{"compound": "tetragonal SrLa2S2F4", "space_group": "I4/mmm, #139", "method": "DFT-r2SCAN", "mean atomic volume [A^3/atom]": 18.1}